## non-crystalline In–Ga–Zn oxide with [In]:[Ga]:[Zn] = 3:2:1, Ga atom (neighbours O at 1.82, 1.86 and 2.00 Å; nearest metal Zn at 2.55 Å; 1.9 Å from the defect) with the most spin in its sphere at an O vacancy holding one H (charge 0; as H on metal; the missing O was bonded to 1 In, 1 Ga and 2 Zn; nearest metals Zn at 1.9 Å, Ga at 1.9 Å, Zn at 2.4 Å, In at 2.4 Å and Ga at 2.6 Å)
HSE06 on r2SCAN geometries results
remark: not checked against measurements; a learned potential made the glass; this method's Ga and In couplings were 30 to 70% too small in two measured radicals; the isotropic part lacks core polarization; this form is never the stable one in HSE06
⁶⁹Ga isotropic HFC constant: 1954 MHz
⁶⁹Ga principal hyperfine coupling (smallest in magnitude): 1870 MHz
intermediate-magnitude principal value of the ⁶⁹Ga hyperfine tensor: 1874 MHz
⁶⁹Ga hyperfine principal value (largest in magnitude): 2117 MHz

## H-covered Si(110) with one adatom bound to each topmost Si, etch step (*Si)Si(OH)3 + H2O(g) + NH3(g) → *SiH + NH3(g) + Si(OH)4(g) (H2O breaking the last Si-Si back bond, with NH3 as the proton's relay; once the site has reacted with 2 H2O), 1.25 nm² cell
HSE06-D3(BJ)//r2SCAN+rVV10 results
remark: its k-points omit Γ, so the gap may be too wide
calculated pre-reaction bandgap of the thin slab with surface states: 2.50 eV
E$_{HOMO}$ − E$_{vac}$ of the slab before reaction: -5.47 eV
vacuum-aligned LUMO level of the starting slab: -2.96 eV

## second intermediate along the reaction coordinate for Si–Ge cleavage by NH$_2$O⁻ in water (SiGe modeled as a Si(GeH$_3$)$_3$-GeH$_3$ cluster), 3 further explicit waters, etchant at 1 mol/L, associative path; at this point: with the bond broken and a new group on the center
ωB97M-V/SMD//B3LYP-D4 results
IAO partial charge of the central Si: 0.57 e
charge of the departing Ge atom in the intrinsic atomic orbital basis: -0.41 e
Si-O Wiberg bond order (new bond): 0.69

## non-crystalline In-Zn oxide of metal composition In:Zn = 1:1, O atom (bonded to 3 In and 1 Zn at 2.10 to 2.34 Å), defect-free, quenched sample 7
HSE06 on r2SCAN geometries results
remark: such values missed their lab check; a learned potential made the glass
¹⁷O quadrupole coupling constant (C_Q): -3.50 MHz

## clean silver (111) surface, ordered monolayer of the phosphonic acid C12H27O3P (R-PO(OH)2 → RPO3* + H2, R = dodecyl), 4.63 molecules per nm², 1 per cell
optB88-vdW on rev-vdW-DF2 geometries results
remark: not checked against measurements
SAM formation energy per molecule vs the unfunctionalized surface and gas-phase precursor (negative if exothermic): -1.11 eV

## bare Ge(100) p(2×2) surface with tilted dimers, N atom (in C2H6N; bonded to 2 C, and to Ge of the surface) of the adsorbed product of the step SiH(NMe2)3 → SiH(NMe2)2* + NMe2*, coverage 0.78 per nm²
PBEsol ΔSCF on r2SCAN+rVV10 geometries results
remark: its lab check passed, but had no case like this; the product may have lower forms
binding energy E$_b$ of the nitrogen 1s level with respect to the vacuum level of the surface without adsorbates (calibrated to one measured line): 402.60 eV

## Hf$_2$Si$_2$O$_5$N$_2$ (amorphous), reaction Si-N + H2 → Si-H + H-N of one molecule with one Si-N bond, at one 1.68 Å bond picked for a low transition state, with the attacked Si bonded to 2 O and 2 N, and the leaving N to 2 Si and 1 Hf at angles of 121° and 128° to the bond
transition-state theory on r2SCAN+rVV10 results
remark: not checked against measurements; a learned potential made the glass; other bonds change too; includes the molecule's move from another atom, where it may react more easily; the attacked bond doesn't fully break; no tunnelling or back reaction
log10 of the pre-exponential factor in s⁻¹ at 25 °C, including the zero-point contribution: 12.9
log10 of the pre-exponential factor in s⁻¹ at 400 °C, including the zero-point contribution: 12.6
log10 of the pre-exponential factor in s⁻¹ at 900 °C, including the zero-point contribution: 12.4

## ZrC (space group Fm-3m), dissolved Nb, rich limits set by the pure elements or spontaneous vacancies, ignoring other compounds
PBEsol on r2SCAN geometries results
remark: not checked against measurements
equilibrium interstitial diffusion activation energy Q in the Zr-rich limit, measured from its lowest-energy site: 10.41 eV
equilibrium interstitial diffusion activation energy Q in the C-rich limit, measured from its lowest-energy site: 11.38 eV